Computed values

We ran rev-vdW-DF2 on orthorhombic TiMoGe (titanium molybdenum germanide) in Pnma and found that its DOS within ~0.4 eV of EF is 0.565 states/eV per atom. We ran r2SCAN on trigonal Pb3Zn5S8 (lead zinc sulfide) in P3m1 and found that its heat of formation is -0.7 eV/atom. We ran LDA on Cs2PbCl5Br in I4mm and found that its CBM effective mass is 0.41 mₑ. When monoclinic MnPSe4 in C2/m is calculated with rev-vdW-DF2, the magnetization M is 0.4 μB per atom. We ran r2SCAN on monoclinic intermetallic AuGa in P21/m (at the lattice parameters of AuAl) and found that its average nearest-neighbor distance is 2.597 angstrom and its d_avg (Ga site to first-shell neighbours) is 2.701 angstrom. We ran r2SCAN on monoclinic La2Sc4As2S in Cm (remark: doubtful: the average over energy may be far from the value at the Fermi level itself, and can even change the other way) and found that its DOS within ~0.2 eV of EF is 0.863 states/eV per atom. When Ba2InBi5 in I4mm is calculated with HSE06, the calculated band gap is 0.0 eV. When CS2 in P42/mnm (at 0.5 GPa) is calculated with MGGAC (remark: doubtful), the harmonic mean of the directional hole effective masses is 1.028 mₑ. We ran r2SCAN on YNb2Ru3 in P4/mmm and found that its lattice parameter along the a axis is 3.165 angstrom, its lattice parameter c is 10.36 angstrom, its volumetric mass density is 9.252 g/cm^3 and its average nearest-neighbor distance is 2.736 angstrom. We ran SevenNet-0 (machine-learned potential) on hexagonal ScCo2C (scandium cobalt carbide) in P6222 (uniaxial strain ∥ [1-100]: -1.2%) and found that its cell volume per atom is 11 Å3/atom. We ran r2SCAN on cubic Pb2CrWO6 (lead chromium tungsten oxide) in Fm-3m (uniaxial ε_[110] = +1.6%, ε⊥ = 0) and found that its magnetization M is 0.2 μB per atom. When monoclinic MnAlB (manganese aluminum boride) in C2/m (+2.4% biaxial strain parallel to (001)) is calculated with r2SCAN, the strain energy is 13.07 meV atom⁻¹ and the avg. in-plane stress (+ = tension) is 8.114 GPa.